Simulation summary

Within PBEsol, the (100) surface of MgZnHgTe3 in Imm2 (11.2 Å film) is found to have an E_vac − E_CBM of 4.01 eV. Within PET-OMat-S (machine-learned potential), cubic CdSe in F-43m is found to have a Voigt–Reuss–Hill shear modulus of 15.57 GPa, a Hill Young's modulus EH of 41.84 GPa, a single-crystal elastic constant C11 of 56.81 GPa, a single-crystal elastic constant C12 of 38.42 GPa, a single-crystal elastic constant C44 of 22.16 GPa and a Voigt-Reuss-Hill Poisson ratio ν_VRH of 0.344. Experimentally, CdSe (F-43m) has a Young's modulus of 53 GPa (film, on GaSb (211)B substrate, nanoindentation). Experimentally, CdSe (P63mc) has a shear modulus of 15.3 GPa and a Poisson's ratio of 0.37. The (010) face of Ta3CN2 in Amm2 (9.2 Å slab) was studied in PBEsol, where its average DOS within approximately ±0.2 eV of the Fermi level equals 0.494 states/eV per atom. The (11-20) surface of Al3As2Sb in P3m1 (4.1 Å film) was studied in PBE (remark: doubtful: it includes the strain energy of another functional's geometry), where its surface energy per unit area equals 0.50 J/m².